With r²SCAN, we obtain for interstitial H near the β-Ga2O3(-201)/a-SiO2 interface (1.6 Å from interface 2 in a-SiO2, bonded to 1 O for q = +1 and to 1 Ga for q = -1) (remark: one site in one model; not converged with the cell's size; its depth differs with its charge; the same calculation in HSE06 missed its lab check) a Fermi-level position of the +1/-1 charge-state crossover above the β-Ga2O3 VBM of 2.91 eV.